{"compound": "amorphous AlOF", "system": "reaction Al(hfac)2* + F* + Hhfac(g) → Al(hfac)3* + HF(g) at a top Al atom (originally bonded to 4 F and 2 O), in a rebuilt form of the surface, 1.39 nm² cell", "method": "RPBE//r²SCAN+rVV10", "remark": "not checked against measurements; a state may be metastable; crowded by its periodic images; one site of one small amorphous model", "reaction energy of ligand uptake [eV]": 1.65}
{"compound": "chlorinated monoclinic HfO2(-111) surface at a Cl coverage of 9.2 nm⁻²", "system": "reaction Hf(N2H4)* + N2H4(g) → Hf(N2H4)2* at a top Hf atom (originally bonded to 4 O and 3 Cl), 1.31 nm² cell", "method": "HSE06-D3(BJ)//r²SCAN+rVV10", "remark": "not checked against measurements; includes the strain of a crowded layer; may include a rearrangement of the surface", "reaction energy of ligand uptake [eV]": -1.07}
{"compound": "amorphous ZrF4", "system": "reaction Zr* + F* + Sn(acac)2(g) → Zr(acac)* + SnF(acac)(g) at a top Zr atom (originally bonded to 6 F), 1.39 nm² cell", "method": "HSE06-D3(BJ)//r²SCAN+rVV10", "remark": "not checked against measurements; one site of one small amorphous model", "reaction energy of ligand uptake [eV]": -0.94}
{"compound": "bare α-Al2O3(0001)", "system": "reaction AlCl3* + TMEDA(g) → AlCl3(TMEDA)* (TMEDA = tetramethylethylenediamine) at a top Al atom (originally bonded to 3 O), 1.37 nm² cell", "method": "r²SCAN+rVV10", "remark": "not checked against measurements; a state may be metastable", "reaction energy of ligand uptake [eV]": 1.34}